[HSE06 hybrid DFT] In-site Hf near the a-HfO2/a-In2O3 interface, 1.6 Å into the amorphous In2O3 from interface 1, at a site bonded to 6 O (remark: one site in one model; shallow levels aren't counted): only stable charge state within the gap of amorphous In2O3 = 1 e